DFT results

RbHfF₅ (Cmce, orthorhombic), Ba(Rb) by r2SCAN with HSE06 band edges (remark: further charges may be stable) => emission FWHM at room temperature for hole capture in charge state 0 0.78 eV
BiSnSbO₆ (P3̄1c, trigonal), Mn(Sn) by r2SCAN with HSE06 band edges (remark: further charges may be stable) => emission FWHM at room temperature for hole capture in charge state -1 0.64 eV
ZrSi₂O₆ (C2/c, monoclinic), Al(Zr) by r2SCAN with HSE06 band edges => luminescence band width at room temperature for capture of an electron by the defect with charge 0 0.86 eV
1T-HfS2 (P-3m1), Hf vacancy by r2SCAN+rVV10 with HSE06 band edges => luminescence band width at room temperature for capture of an electron by the defect with charge -1 0.32 eV
La₂MoO₆ (I4₁/acd, tetragonal), v(O), site 16e at 0.24 0 0.25 by r2SCAN with HSE06 band edges (remark: further charges may be stable) => emission FWHM at room temperature for hole capture in charge state +1 0.65 eV
Ba₃Al(BO₃)₃ (R3̄, rhombohedral), v(Ba) by r2SCAN with HSE06 band edges => luminescence band width at room temperature for capture of an electron by the defect with charge -1 0.79 eV
KAuS₅ (Ibam, orthorhombic), Cl(S), site 8j at 0.07 0.16 0 by r2SCAN with HSE06 band edges => emission FWHM at room temperature for hole capture in charge state -1 0.41 eV
La2Si2O7 (C2/m), Eu on La's site by r2SCAN with HSE06 band edges => emission FWHM at room temperature for hole capture in charge state -1 0.66 eV
RhSF (P3m1), P on S's site by r2SCAN+rVV10 with HSE06 band edges => emission FWHM at room temperature for hole capture in charge state -1 0.34 eV
8H-silicon carbide (P6₃mc, hexagonal), v(C), site 2b at 1/3 2/3 0.22 by DD-RSH-CAM => emission FWHM at room temperature for hole capture in charge state +1 0.52 eV
Mo₂O₄(P₂O₇) (Pnma, orthorhombic), Cl(O), site 4c at 0.05 0.25 0.08 by r2SCAN with HSE06 band edges => emission FWHM at room temperature for hole capture in charge state 0 0.67 eV
SrLaInO₄ (Pca2₁, orthorhombic), v(O), site 4a at 0.03 0.46 0.78 by r2SCAN with HSE06 band edges (remark: further charges may be stable) => emission FWHM at room temperature for hole capture in charge state +1 0.59 eV
Sr₅Mo₂N₇ (P1̄, triclinic), v(Sr), site 2i at 0.1 0.21 0.42 by r2SCAN with HSE06 band edges (remark: further charges may be stable) => luminescence band width at room temperature for capture of an electron by the defect with charge -1 0.45 eV
Li2PdO2 (Immm), Zn on Li's site by r2SCAN with HSE06 band edges (remark: further charges may be stable) => emission FWHM at room temperature for hole capture in charge state 0 0.59 eV
BiGaIr₂S₆ (P2₁/m, monoclinic), Mn(Ir), site 2e at 0.25 0.25 0.75 by r2SCAN with HSE06 band edges (remark: further charges may be stable) => luminescence band width at room temperature for capture of an electron by the defect with charge 0 0.29 eV
Mg₂CdZnO₄ (I4̄2m, tetragonal), v(O) by r2SCAN with HSE06 band edges (remark: further charges may be stable) => emission FWHM at room temperature for hole capture in charge state +1 0.55 eV